- Ti4MoWCr6 (space group I4/mmm): DFT (PBEsol) calculated band gap 0.0 eV
- VMoCu10 (space group C2/m): LAK calculated band gap 0.0 eV
- YBi5Sc2O12 (space group P1): hybrid DFT (HSE06) calculated band gap 3.5 eV
- rhombohedral La$_4$ZnAl$_2$ (space group No. 166), (10$\bar{1}$1) facet, 13.4 Å slab: DFT (PBEsol) calculated band gap 0.0 eV
- tetragonal Pd$_2$AuCu$_3$ (space group No. 123), (110) facet, 8.6 Å slab: DFT (PBEsol) calculated band gap 0.0 eV
- B2 ScPt (space group No. 221), (110) facet, 13.8 Å slab: HSE12 calculated band gap 0.0 eV [measured: bulk ScPt (CsCl type, Pm-3m): band gap = 0 eV (a metal, no gap)]
- rhombohedral K$_2$Na$_2$HgAs$_2$ (space group No. 166), (11$\bar{2}$0) facet, 13.3 Å slab: DFT (r2SCAN) calculated band gap 0.8 eV
- YHBrI (space group R3m): HSE06+D3 calculated band gap 4.1 eV
- tetragonal V$_7$Sn (space group No. 139), (100) facet, 4.3 Å slab: hybrid DFT (HSE06) calculated band gap 0.0 eV
- monoclinic Ba$_6$Sr$_5$Ca (space group No. 12): EV93 calculated band gap 0.0 eV
- cubic ordered Hf$_{0.25}$Zr$_{0.75}$CoNiZn (space group No. 215): r2SCAN+rVV10 calculated band gap 0.0 eV
- tetragonal Ba$_2$HfSe$_4$ (space group No. 139), (100) facet, 10.2 Å slab: DFT (r2SCAN) calculated band gap 1.5 eV